Within DFT (r2SCAN), monoclinic KSbF₄ [C2] is found to have a shear modulus (VRH average) of 9.39 GPa, a modulus of elasticity (Hill average) of 24.43 GPa, a Hill-averaged Poisson ratio of 0.301, a longitudinal wave velocity of the polycrystalline aggregate of 2.986 km/s and a shear sound speed (polycrystalline) of 1.593 km/s.
Within DFT-PBEsol, rhombohedral Cr₃Te₄ [R-3] is found to have a shear modulus (VRH average) of 18.72 GPa, a modulus of elasticity (Hill average) of 50.15 GPa, an elastic constant C11 of 85.42 GPa, an elastic constant C12 of 32.72 GPa, an elastic constant C13 of 43.82 GPa and an elastic constant C33 of 59.99 GPa.
Within PET-OMAD-S (machine-learned potential), Ag2S [Cmcm] is found to have a shear modulus (VRH average) of 8.41 GPa, a modulus of elasticity (Hill average) of 23.73 GPa, a Hill-averaged Poisson ratio of 0.411, a longitudinal wave velocity of the polycrystalline aggregate of 2.776 km/s, a shear sound speed (polycrystalline) of 1.076 km/s and a Debye temperature from elastic wave velocities of 136.4 K. Measurements on Ag2S (α, monoclinic, P21/c) find a Debye temperature of 70 K.
Within MACE-MPA-0 (machine-learned potential), rhombohedral Na₂ZrSeO₆ [R-3] is found to have a shear modulus (VRH average) of 64.45 GPa, a modulus of elasticity (Hill average) of 166.8 GPa, an elastic constant C11 of 242.0 GPa, an elastic constant C12 of 87.47 GPa, an elastic constant C13 of 84.27 GPa and an elastic constant C33 of 219.9 GPa.
orthorhombic MnAu₅ [Amm2] was studied in PET-OMat-S (machine-learned potential) (remark: not the ground state), where its shear modulus (VRH average) equals 21.48 GPa, its modulus of elasticity (Hill average) equals 60.86 GPa, its Hill-averaged Poisson ratio equals 0.417, its longitudinal wave velocity of the polycrystalline aggregate equals 3.037 km/s, its shear sound speed (polycrystalline) equals 1.146 km/s and its Debye temperature from elastic wave velocities equals 148.8 K.
Within PET-MAD-S 1.6 (machine-learned potential), monoclinic La₃Cu₂Cd₄ [C2/m] is found to have a shear modulus (VRH average) of 22.61 GPa, a modulus of elasticity (Hill average) of 59.88 GPa, a Hill-averaged Poisson ratio of 0.324, a longitudinal wave velocity of the polycrystalline aggregate of 3.364 km/s, a shear sound speed (polycrystalline) of 1.716 km/s and a Debye temperature from elastic wave velocities of 198.8 K.
Ag3Pd3Sn2 [R3m] was studied in PET-MAD-S 1.6 (machine-learned potential), where its shear modulus (VRH average) equals 20.92 GPa, its modulus of elasticity (Hill average) equals 59.12 GPa, its elastic constant C11 equals 169.9 GPa, its elastic constant C12 equals 94.77 GPa, its elastic constant C13 equals 75.36 GPa and its elastic constant C33 equals 186.3 GPa.
tetragonal Ba₄PBiO [I4mm] was studied in MACE-MPA-0 (machine-learned potential), where its shear modulus (VRH average) equals 15.99 GPa, its modulus of elasticity (Hill average) equals 41.42 GPa, its elastic constant C11 equals 56.36 GPa, its elastic constant C12 equals 26.42 GPa, its elastic constant C13 equals 18.38 GPa and its elastic constant C33 equals 63.99 GPa.
rhombohedral Mg₄Pd₃Zn [R-3m] was studied in PET-OMat-S (machine-learned potential), where its shear modulus (VRH average) equals 26.29 GPa, its modulus of elasticity (Hill average) equals 71.18 GPa, its elastic constant C11 equals 137.8 GPa, its elastic constant C12 equals 61.64 GPa, its elastic constant C13 equals 44.70 GPa and its elastic constant C33 equals 152.5 GPa.
Within MACE-MPA-0 (machine-learned potential), orthorhombic HgScAu [Cmcm] is found to have a shear modulus (VRH average) of 29.34 GPa, a modulus of elasticity (Hill average) of 78.99 GPa, an energy relative to the P-62m phase of -53.76 meV/atom, a Hill-averaged Poisson ratio of 0.346, a longitudinal wave velocity of the polycrystalline aggregate of 3.225 km/s and a shear sound speed (polycrystalline) of 1.565 km/s.
tetragonal Au₅NiAs [P4/mmm] was studied in MACE-MPA-0 (machine-learned potential), where its shear modulus (VRH average) equals 21.25 GPa, its modulus of elasticity (Hill average) equals 59.47 GPa, its elastic constant C11 equals 123.3 GPa, its elastic constant C12 equals 87.89 GPa, its elastic constant C13 equals 87.34 GPa and its elastic constant C33 equals 117.9 GPa.
Within PET-MAD-S 1.6 (machine-learned potential), triclinic Mg₂Ga₂Sn₃ [P-1] (remark: doubtful) is found to have a shear modulus (VRH average) of 12.31 GPa, a modulus of elasticity (Hill average) of 33.92 GPa, a Hill-averaged Poisson ratio of 0.378, a longitudinal wave velocity of the polycrystalline aggregate of 3.373 km/s, a shear sound speed (polycrystalline) of 1.494 km/s and a Debye temperature from elastic wave velocities of 175.5 K.
Ti4FeAu3 [P4/mmm] was studied in MACE-MPA-0 (machine-learned potential), where its shear modulus (VRH average) equals 38.66 GPa, its modulus of elasticity (Hill average) equals 105.8 GPa, its elastic constant C11 equals 165.7 GPa, its elastic constant C12 equals 102.4 GPa, its elastic constant C13 equals 125.4 GPa and its elastic constant C33 equals 183.0 GPa.
Within DFT (r2SCAN), tetragonal LuSF [P4/nmm] is found to have a shear modulus (VRH average) of 64.97 GPa, a modulus of elasticity (Hill average) of 165.4 GPa, an elastic constant C11 of 202.8 GPa, an elastic constant C12 of 84.95 GPa and an elastic constant C13 of 81.55 GPa.
Within DFT-PBEsol, rhombohedral CdSiO₃ [R-3] is found to have a shear modulus (VRH average) of 70.15 GPa, a modulus of elasticity (Hill average) of 187.1 GPa, an elastic constant C11 of 364.9 GPa, an elastic constant C12 of 148.6 GPa and an elastic constant C13 of 102.7 GPa.
hexagonal SrNiCu₄ [P-6m2] was studied in PET-OMat-S (machine-learned potential), where its shear modulus (VRH average) equals 40.18 GPa, its modulus of elasticity (Hill average) equals 104.8 GPa, its elastic constant C11 equals 125.6 GPa, its elastic constant C12 equals 60.14 GPa, its elastic constant C13 equals 67.71 GPa and its elastic constant C33 equals 172.1 GPa.